## Sc3Ni2Os4 [C2/m]
r2SCAN results
shear modulus G: 79 GPa
Young's modulus E: 211 GPa

## iron chromium vanadium oxide Fe2CrVO6 [R3]
r2SCAN+U results
shear modulus G: 92 GPa
Young's modulus E: 241 GPa

## Li4RuH6 [R-3c]
r2SCAN+rVV10 results
shear modulus G: 29 GPa
Young's modulus E: 69 GPa

## CsBaTaWO6 [F-43m]
r2SCAN results
shear modulus G: 116 GPa
Young's modulus E: 289 GPa

## scandium zirconium nitride Sc6ZrN7 [I4/mmm]
r2SCAN results
shear modulus G: 172 GPa
Young's modulus E: 410 GPa

## tetragonal zircon BiVO4 [I41/amd]
r2SCAN results
shear modulus G: 38 GPa
Young's modulus E: 103 GPa

## Ir2Si3Te3 [R-3]
r2SCAN+rVV10 results
shear modulus G: 78 GPa
Young's modulus E: 192 GPa

## double perovskite Ca2FeWO6 [P21/c]
r2SCAN+U results
shear modulus G: 65 GPa
Young's modulus E: 171 GPa

## sodium vanadium telluride NaV2Te4 [C2/m]
PBEsol results
shear modulus G: 16 GPa
Young's modulus E: 41 GPa

## niobium vanadium oxide Nb4VO5 [P4mm]
r2SCAN+U results
shear modulus G: 136 GPa
Young's modulus E: 340 GPa

## molybdenum technetium silicide MoTc4Si3 [Cmcm]
r2SCAN results
shear modulus G: 131 GPa
Young's modulus E: 340 GPa

## Pb3Re3O11 [Pn-3]
r2SCAN results
shear modulus G: 53 GPa
Young's modulus E: 141 GPa

## Co3GeSi5 [P3m1]
PBEsol results
shear modulus G: 67 GPa
Young's modulus E: 179 GPa

## intermetallic Ho5Al4 [P6_3/mcm]
r2SCAN results
shear modulus G: 39 GPa
Young's modulus E: 97 GPa

## ThRu2Os2As10P2 [C2/m]
PBEsol results
shear modulus G: 100 GPa
Young's modulus E: 246 GPa

## intermetallic CoGaSn [F-43m]
r2SCAN results
shear modulus G: 46 GPa
Young's modulus E: 122 GPa

## CuIn2PS2 [I-4m2]
r2SCAN results
shear modulus G: 29 GPa
Young's modulus E: 76 GPa

## dysprosium scandium aluminum oxide Dy2ScAlO6 [P2_1/c]
r2SCAN+rVV10 results
shear modulus G: 108 GPa
Young's modulus E: 275 GPa

## K5(O2)Br3 [P4/mmm]
r2SCAN+rVV10 results
shear modulus G: 11 GPa
Young's modulus E: 28 GPa

## Li5Al10Nb3V2N20 [P2_1]
r2SCAN results
shear modulus G: 78.9 GPa

## lanthanum bismuth telluride LaBiTe [P4/nmm]
r2SCAN+rVV10 results
shear modulus G: 32 GPa
Young's modulus E: 82 GPa

## rubidium indium antimonide Rb8In27Sb19 [P-4]
r2SCAN+rVV10 results
shear modulus G: 19 GPa
Young's modulus E: 48 GPa

## lithium copper tantalum selenide Li2CuTaSe4 [P-42m]
r2SCAN results
shear modulus G: 9 GPa
Young's modulus E: 21 GPa

## lead tin selenide PbSnSe4 [P4_122]
r2SCAN results
shear modulus G: 18 GPa
Young's modulus E: 46 GPa

## copper palladium oxide Cu2PdO3 [Cccm]
r2SCAN+U results
shear modulus G: 38 GPa
Young's modulus E: 105 GPa

## MnGeO4 [P2_1/c]
r2SCAN results
shear modulus G: 141 GPa
Young's modulus E: 357 GPa

## nickel platinum silicide NiPt7Si8 [Pm]
r2SCAN results
shear modulus G: 79 GPa
Young's modulus E: 207 GPa

## ZrNbSn [I4/mmm]
r2SCAN results
shear modulus G: 47 GPa
Young's modulus E: 125 GPa

## Lu2ZnS4 [P63mc]
r2SCAN results
shear modulus G: 35 GPa
Young's modulus E: 91 GPa

## Ba3Gd4O9 [R32]
r2SCAN results
shear modulus G: 44 GPa
Young's modulus E: 117 GPa

## HgGaAlGeAs4 [I-4]
r2SCAN results
shear modulus G: 39 GPa
Young's modulus E: 97 GPa

## intermetallic BaSrSn [F-43m]
r2SCAN results
shear modulus G: 13 GPa
Young's modulus E: 34 GPa